r²SCAN predicts that Sc5Rh2Pt (I4/mcm) has a reflectivity for light of wavelength 450 nm of 47 %, a reflectivity for light of wavelength 550 nm of 52 %, a reflectivity for light of wavelength 633 nm of 54 % and a reflectivity for light of wavelength 650 nm of 54 %. r²SCAN predicts that Ag2 Cu4 Sr3 (C2/m, monoclinic) has a reflectivity for light of wavelength 450 nm of 52 %, a reflectivity for light of wavelength 550 nm of 57 %, a reflectivity for light of wavelength 633 nm of 57 % and a reflectivity for light of wavelength 650 nm of 57 %. r²SCAN gives Mo3Rh5 (Amm2) a reflectivity for light of wavelength 450 nm of 67 %, a reflectivity for light of wavelength 550 nm of 66 %, a reflectivity for light of wavelength 633 nm of 66 % and a reflectivity for light of wavelength 650 nm of 66 %. r²SCAN+rVV10 predicts that Au3 Bi2 Sb1 (Cmcm, orthorhombic) has a reflectivity for light of wavelength 450 nm of 55 %, a reflectivity for light of wavelength 550 nm of 61 %, a reflectivity for light of wavelength 633 nm of 65 % and a reflectivity for light of wavelength 650 nm of 67 %. r²SCAN predicts that LaIr2Al9 (I41/amd) has a reflectivity for light of wavelength 450 nm of 57 %, a reflectivity for light of wavelength 550 nm of 58 %, a reflectivity for light of wavelength 633 nm of 58 % and a reflectivity for light of wavelength 650 nm of 59 %. r²SCAN predicts that Bi1 Pd2 Rh1 (P4/mmm, tetragonal) has a reflectivity for light of wavelength 450 nm of 67 %, a reflectivity for light of wavelength 550 nm of 64 %, a reflectivity for light of wavelength 633 nm of 61 % and a reflectivity for light of wavelength 650 nm of 61 %. r²SCAN predicts that La4 Rh1 Zn1 (F-43m, cubic) has a reflectivity for light of wavelength 450 nm of 54 %, a reflectivity for light of wavelength 550 nm of 66 %, a reflectivity for light of wavelength 633 nm of 69 % and a reflectivity for light of wavelength 650 nm of 69 %. r²SCAN predicts that Co2 Ga1 Zn1 (P4/mmm, tetragonal) has a reflectivity for light of wavelength 450 nm of 48 %, a reflectivity for light of wavelength 550 nm of 52 %, a reflectivity for light of wavelength 633 nm of 54 % and a reflectivity for light of wavelength 650 nm of 54 %. r²SCAN predicts that Au1 Na2 (I4/mcm, tetragonal) has a reflectivity for light of wavelength 450 nm of 64 %, a reflectivity for light of wavelength 550 nm of 77 %, a reflectivity for light of wavelength 633 nm of 82 % and a reflectivity for light of wavelength 650 nm of 82 %. r²SCAN gives Ag1 Ca1 Mg1 (P-62m, hexagonal) a reflectivity for light of wavelength 450 nm of 70 %, a reflectivity for light of wavelength 550 nm of 74 %, a reflectivity for light of wavelength 633 nm of 82 % and a reflectivity for light of wavelength 650 nm of 83 %. r²SCAN gives B2 TbMg a reflectivity for light of wavelength 450 nm of 59 %, a reflectivity for light of wavelength 550 nm of 56 %, a reflectivity for light of wavelength 633 nm of 55 % and a reflectivity for light of wavelength 650 nm of 55 %. r²SCAN gives ScZr2P (Cmcm) a reflectivity for light of wavelength 450 nm of 48 %, a reflectivity for light of wavelength 550 nm of 51 %, a reflectivity for light of wavelength 633 nm of 55 % and a reflectivity for light of wavelength 650 nm of 56 %. r²SCAN predicts that Ca4CuAu3 (Pmm2) has a reflectivity for light of wavelength 450 nm of 46 %, a reflectivity for light of wavelength 550 nm of 51 %, a reflectivity for light of wavelength 633 nm of 53 % and a reflectivity for light of wavelength 650 nm of 55 %. r²SCAN gives Ta1 W7 (P4/mmm, tetragonal) a reflectivity for light of wavelength 450 nm of 52 %, a reflectivity for light of wavelength 550 nm of 54 %, a reflectivity for light of wavelength 633 nm of 58 % and a reflectivity for light of wavelength 650 nm of 58 %. r²SCAN+rVV10 predicts that Ba2 Se3 Y1 (P-3m1, trigonal) has a reflectivity for light of wavelength 450 nm of 15 %, a reflectivity for light of wavelength 550 nm of 8 %, a reflectivity for light of wavelength 633 nm of 4 % and a reflectivity for light of wavelength 650 nm of 3 %. r²SCAN predicts that In2 Pt1 Rh1 (P4/mmm, tetragonal) has a reflectivity for light of wavelength 450 nm of 48 %, a reflectivity for light of wavelength 550 nm of 43 %, a reflectivity for light of wavelength 633 nm of 42 % and a reflectivity for light of wavelength 650 nm of 42 %.